First-principles data

Compound; Space group; Method; Range-separation parameter μ [Å⁻¹]
lithium aluminum iodide LiAlI4; I-4; a fit to the RPA's screening (on r²SCAN's bands); 1.13
GaPSeS3; P1; a fit to the RPA's screening (on r²SCAN's bands); 1.24
strontium tin sulfide Sr3SnS4; R3m; a fit to the RPA's screening (on r²SCAN's bands); 1.20
Na2KBP2; Pnnm; a fit to the RPA's screening (on r²SCAN's bands); 1.09